Calculated properties

Task: estimate the r2SCAN+rVV10 result for CeGdGa2I2 in P3m1.
Answer: calculated E_g (monolayer) 0.10 eV and calculated minimum vertical band gap of the free-standing layer 0.30 eV

Q: What does DFT-HSE06 give for Cs2LiGaP2 in Ibam (remark: The free layer's ionisation energy lies outside the usual range, so it may be wrong)?
A: The calculated E_g (monolayer) is 0.61 eV.

Task: estimate the r2SCAN+rVV10 result for RhSbS3 in P2_1/m.
Answer: calculated E_g (monolayer) 0.44 eV, calculated minimum vertical band gap of the free-standing layer 0.73 eV and calculated monolayer bandgap with SOC 0.44 eV

Task: estimate the DFT-HSE06 result for CuPd3O8 in C2/m.
Answer: calculated E_g (monolayer) 1.06 eV